Calculated properties

| Compound | Space group | Case | Method | Remark | E_surf [J/m²] | measured |
|---|---|---|---|---|---|---|
| Sc3AlN4 | C2/m | (010) surface, 4.6 Å film | r²SCAN+D3(BJ) | doubtful: it includes the strain energy of another functional's geometry | 3.45 | - |
| Ti-Ag compound TiAg₃ | Pm3̄m | (111) face, 7.1 Å thick film | EAM (force field) | - | 1.03 | - |
| HfZrSi2 | Pmn21 | (100) surface, 7.5 Å film | GGA-PBE | doubtful: it includes the strain energy of another functional's geometry | 1.82 | - |
| Ti₄CN₃ | C2/m | (010) face, 7.5 Å thick film | PET-OMat-S (machine-learned potential) | - | 2.83 | - |
| β-silver telluride | - | (001) face, 3.9 Å thick film | GGA-PBE | - | 0.19 | - |
| iridium nickel silicide IrNiSi₂ | Pmn2₁ | (100) face, 5.2 Å thick film | PET-OMAD-S (machine-learned potential) | - | 2.14 | - |
| lithium copper chloride LiCuCl₂ | P3m1 | (112̄0) face, 7.8 Å thick film | GGA-PBE | - | 0.10 | - |
| zinc-blende cadmium sulphide | F4̄3m | (110) face, 6.2 Å thick film | GGA-PBEsol | - | 0.47 | - |
| Rh-Pd compound RhPd₂ | C2/m | (100) face, 20.2 Å thick film | GGA-PBE | - | 1.70 | - |
| Cu-Zn compound Cu₄Zn | I4/m | (110) face, 4.1 Å thick film | PET-OMat-S (machine-learned potential) | - | 1.72 | - |
| titanium cobalt silicide TiCoSi | Pnma | (010) face, 7.3 Å thick film | PET-MAD-S 1.6 (machine-learned potential) | - | 2.90 | - |
| TiVC2 | P4/mmm | (110) surface, 12.6 Å film | r2SCAN meta-GGA | - | 1.42 | - |
| ordered Cd₀.₅Hg₀.₅Te | P3m1 | (112̄0) face, 9.2 Å thick film | DFT-LDA | doubtful: it includes the strain energy of another functional's geometry | 0.27 | - |
| TiCrC2 | R-3m | (11-20) surface, 8.8 Å film | GGA-PBEsol | - | 3.07 | - |
| ZrO2 | P42/nmc | (100) surface, 7.2 Å film | GGA-PBE | - | 0.87 | ZrO2 (tetragonal, P42/nmc): mean surface energy = 0.9 J/m² (nanostructure, surface enthalpy, nanocrystalline samples, area from XRD crystallite size, oxide melt solution calorimetry) |
| Mg-Li-Au compound Mg₃Li₂Au | P3̄m1 | (101̄0) face, 16.1 Å thick film | GGA-PBE | doubtful: it includes the strain energy of another functional's geometry | 0.97 | - |
| ordered Si₁.₅Ge₀.₅C | Imm2 | (100) face, 9.6 Å thick film | GGA-PBEsol | - | 1.51 | - |
| vanadium tantalum carbide VTaC₂ | R3̄m | (101̄0) face, 3.6 Å thick film | PET-OMat-S (machine-learned potential) | - | 2.57 | - |
| Ti-Hg-Sn compound Ti₂HgSn | Pmmm | (110) face, 4.8 Å thick film | revPBE | doubtful: it includes the strain energy of another functional's geometry | 0.81 | - |
| niobium(V) oxide | Pmmn | (010) face, 19.3 Å thick film | r2SCAN meta-GGA | - | 0.80 | - |
| ordered Hg₀.₅Zn₀.₅S₀.₇₅Se₀.₂₅ | P3m1 | (112̄0) face, 6.1 Å thick film | GGA-PBE | - | 0.22 | - |
| anatase-type tin dioxide | - | (100) face, 6.0 Å thick film | r2SCAN meta-GGA | doubtful: it includes the strain energy of another functional's geometry | 1.27 | - |
| TiCd | P4/nmm | (100) surface, 5.7 Å film | GGA-PBEsol | - | 1.41 | - |
| ordered Hf₀.₅Ti₀.₅O₂ | I4̄m2 | (100) face, 5.8 Å thick film | GGA-PBEsol | - | 0.86 | - |